Simulation summary

| Formula | Space group | Case | Method | Remark | ΔE_f [eV] |
|---|---|---|---|---|---|
| Ag₂CuSnS₄ | I-4 | neutral Sn interstitial (Snᵢ), 32-site supercell, all Δμ = 0 relative to the elemental phases | HSE06 | doubtful: it includes the strain energy of another functional's geometry | -0.70 |
| MgLa₂Zn₃Al₄ | P-4m2 | neutral Mg-on-La antisite (Mg(La)), 30-site supercell, all Δμ = 0 relative to the elemental phases | PET-OMat-S (machine-learned potential) | - | 2.51 |
| Y2Sc3AlN6 | C2 | neutral N vacancy (site 1 of 3), 48-atom cell, from the pure elements | LDA | doubtful: it includes the strain energy of another functional's geometry | 3.48 |
| Fe₆Co | R-3m | neutral vacancy on the Fe sublattice (V(Fe)) (next to 3 Co and 5 Fe), Co-rich environment, 28 atoms per supercell | r2SCAN | doubtful: it includes the strain energy of another functional's geometry | 2.26 |
| CsK₂CdF₅ | Immm | neutral K interstitial (Kᵢ), 36-site supercell, all Δμ = 0 relative to the elemental phases | r2SCAN | - | 1.22 |
| Ge₃Si₄ | I-4m2 | neutral vacancy on the Ge sublattice (V(Ge)) (site 4 of 4), Ge-rich environment, 28 atoms per supercell | r2SCAN | - | 3.61 |
| Cs3KCl4 | Cmmm | neutral K vacancy, 32-atom cell, from the pure elements | PET-OMat-S (machine-learned potential) | - | 2.96 |
| Y₈NSe₃S₃ | R-3m | neutral vacancy on the Se sublattice (V(Se)), 30-site supercell, all Δμ = 0 relative to the elemental phases | PBEsol | - | 3.93 |
| MgCdZn₂Te₄ | R3m | neutral vacancy on the Mg sublattice (V(Mg)), 32-site supercell, all Δμ = 0 relative to the elemental phases | r2SCAN+D3(BJ) | doubtful: it includes the strain energy of another functional's geometry | 3.99 |
| B₆P₂AsSb₃ | P3m1 | neutral P-on-As antisite (P(As)), 48-site supercell, all Δμ = 0 relative to the elemental phases | r2SCAN | - | -0.44 |
| Pt₂Cu₃ | C2/m | neutral C interstitial defect (Cᵢ), Cu-rich environment, 30 atoms per supercell | HSE06 | doubtful: it includes the strain energy of another functional's geometry | 2.54 |
| CsRbCa₂Bi₂ | P4mm | neutral Bi interstitial (Biᵢ), 24-site supercell, all Δμ = 0 relative to the elemental phases | MS0 | doubtful: it includes the strain energy of another functional's geometry | 1.11 |
| In₇GaSe₆S₂ | P1 | neutral vacancy on the In sublattice (V(In)) (site 4 of 7), 32-site supercell, all Δμ = 0 relative to the elemental phases | HSE06+D3(BJ) | doubtful: it includes the strain energy of another functional's geometry | 3.03 |
| Hf₃PdNiSi₃ | Amm2 | neutral Si-on-Pd antisite (Si(Pd)), 48-site supercell, all Δμ = 0 relative to the elemental phases | HSE06 | doubtful: it includes the strain energy of another functional's geometry | 1.62 |
| FeGe3 | P-1 | neutral Ge vacancy (site 2 of 3), 32-atom cell, Fe-rich | PBEsol | doubtful | 1.01 |
| InGa4Al2P7 | R3m | neutral Ga-on-P antisite (site 4 of 7), 42-atom cell, from the pure elements | r2SCAN+D4 | doubtful: it includes the strain energy of another functional's geometry | 3.02 |